DFT results

Within r2SCAN meta-GGA, LiCa2AsO (P4/mmm, no. 123) is found to have a hole mass (harmonic mean over directions) of 0.201 m_e. CsMgAuSe2 (Cmme, no. 67) was studied in AM05 (remark: doubtful), where its hole mass (harmonic mean over directions) equals 0.533 m_e.